Computed values

Calculations on an O atom (bonded to 2 In and 1 Ga at 1.82 to 2.13 Å) in amorphous indium gallium oxide with an atomic In:Ga ratio of 3:1 (sample 7, generated by quenching, no defect introduced) with r2SCAN with semicore states (remark: such values missed their lab check; a learned potential made the glass) yield a nuclear quadrupole coupling constant C_Q of ¹⁷O of 5.40 MHz.

With HSE06 on r2SCAN geometries, we obtain for an O atom (bonded to 2 In and 1 Ga; 3.65 Å from the defect) at interstitial H (charge +1; as a hydroxyl; nearest metals Ga at 2.4 Å, Ga at 2.5 Å, Ga at 2.5 Å, Ga at 2.6 Å and In at 3.2 Å) in amorphous indium gallium oxide with an atomic In:Ga ratio of 1:1 (remark: such values missed their lab check; a learned potential made the glass) a nuclear quadrupole coupling constant C_Q of ¹⁷O of 5.57 MHz.

Calculations on an O atom (bonded to 2 In and 1 Ga; 2.99 Å from the defect) at an O vacancy holding one H (charge -1; as H on metal; the missing O was bonded to 2 In, 1 Ga and 1 Zn; nearest metals Zn at 1.8 Å, Ga at 2.0 Å, In at 2.2 Å, In at 2.6 Å and In at 3.3 Å) in amorphous multicomponent oxide with In, Ga and Zn cations in a mole ratio of 3:2:1 with HSE06 on r2SCAN geometries (remark: such values missed their lab check; a learned potential made the glass; it may ionize in a larger cell; metals trap two of the electrons, and in HSE06 such forms are almost never as stable as charge +1; includes a lasting rearrangement of the glass) yield a nuclear quadrupole coupling constant C_Q of ¹⁷O of 4.97 MHz.

Calculations on an O atom (bonded to 1 Ga and 2 Zn; 2.82 Å from the defect) (the higher in coupling of 2 such) at an O vacancy holding two H (charge 0; as two H on metals; the missing O was bonded to 2 Ga and 1 Zn; nearest metals Ga at 2.0 Å, Zn at 2.0 Å, Ga at 2.3 Å, Ga at 3.2 Å and Ga at 3.2 Å) in amorphous gallium zinc oxide with an atomic Ga:Zn ratio of 2:1 with HSE06 on r2SCAN geometries (remark: such values missed their lab check; a learned potential made the glass) yield a nuclear quadrupole coupling constant C_Q of ¹⁷O of 5.53 MHz.

With r2SCAN with semicore states, we obtain for an O atom (bonded to 3 Ga at 1.83 to 2.05 Å) in amorphous gallium zinc oxide with an atomic Ga:Zn ratio of 5:1 (sample 3, generated by quenching, no defect introduced) (remark: such values missed their lab check; a learned potential made the glass) a nuclear quadrupole coupling constant C_Q of ¹⁷O of 4.53 MHz.

Calculations on an O atom (bonded to 3 Ga; 2.84 Å from the defect) at interstitial H (charge -1; as H on metal; nearest metals Ga at 1.7 Å, In at 2.2 Å, Ga at 2.8 Å, Zn at 2.9 Å and In at 3.0 Å) in amorphous multicomponent oxide with In, Ga and Zn cations in a mole ratio of 2:3:1 with LAK on r2SCAN geometries (remark: such values missed their lab check; a learned potential made the glass; usually not the lowest form at this charge; includes a lasting rearrangement of the glass) yield a nuclear quadrupole coupling constant C_Q of ¹⁷O of 4.79 MHz.

With LAK on r2SCAN geometries, we obtain for an O atom (bonded to 3 Ga; 3.74 Å from the defect) at an O vacancy holding two H (charge +2; as one H on metal and a hydroxyl; the missing O was bonded to 2 Ga and 1 Zn; nearest metals Ga at 1.9 Å, Ga at 2.2 Å, Zn at 2.6 Å, Ga at 3.0 Å and Ga at 3.6 Å) in amorphous multicomponent oxide with In, Ga and Zn cations in a mole ratio of 1:4:1 (remark: such values missed their lab check; a learned potential made the glass) a nuclear quadrupole coupling constant C_Q of ¹⁷O of 4.84 MHz.

With r2SCAN with semicore states, we obtain for an O atom (bonded to 4 In at 2.13 to 2.46 Å) in amorphous In$_{2}$O$_{3}$ (sample 7, generated by quenching, no defect introduced) (remark: such values missed their lab check; a learned potential made the glass; the sign means little, as η is near 1) a nuclear quadrupole coupling constant C_Q of ¹⁷O of -2.15 MHz.

Calculations on an O atom (of a hydroxyl; neighbours Zn at 2.11 Å (which has 4 O), In at 2.35 Å (6 O), In at 2.44 Å (6 O); H at 0.972 Å; 0.97 Å from the defect) at interstitial H (charge +1; as a hydroxyl; nearest metals Zn at 2.4 Å, In at 2.8 Å, In at 2.8 Å, In at 2.9 Å and In at 3.2 Å) in amorphous In-Zn oxide (In:Zn = 2:1) with HSE06 on r2SCAN geometries (remark: such values missed their lab check; a learned potential made the glass) yield a nuclear quadrupole coupling constant C_Q of ¹⁷O of -6.11 MHz and an asymmetry parameter η of the electric field gradient tensor of 0.24.

With HSE06 on r2SCAN geometries, we obtain for an O atom (bonded to 3 In; 2.22 Å from the defect) at interstitial H (charge +1; as a hydroxyl; nearest metals In at 2.5 Å, In at 2.6 Å, In at 2.8 Å, Ga at 2.9 Å and In at 3.0 Å) in amorphous indium gallium oxide with an atomic In:Ga ratio of 2:1 (remark: such values missed their lab check; a learned potential made the glass; includes a lasting rearrangement of the glass) a nuclear quadrupole coupling constant C_Q of ¹⁷O of 4.75 MHz.

With HSE06 on r2SCAN geometries, we obtain for an O atom (bonded to 2 In and 1 Ga; 2.62 Å from the defect) at an O vacancy holding two H (charge 0; as two H on metals; the missing O was bonded to 4 In; nearest metals In at 2.1 Å, In at 2.2 Å, In at 2.5 Å, In at 2.5 Å and Ga at 3.6 Å) in amorphous multicomponent oxide with In, Ga and Zn cations in a mole ratio of 3:1:2 (remark: such values missed their lab check; a learned potential made the glass) a nuclear quadrupole coupling constant C_Q of ¹⁷O of 5.34 MHz.

Calculations on an O atom (bonded to 1 In and 2 Ga at 1.83 to 2.16 Å) (the higher in coupling of 2 such) in amorphous indium gallium oxide with an atomic In:Ga ratio of 1:2 (sample 6, generated by quenching, no defect introduced) with r2SCAN with semicore states (remark: such values missed their lab check; a learned potential made the glass) yield a nuclear quadrupole coupling constant C_Q of ¹⁷O of 5.52 MHz.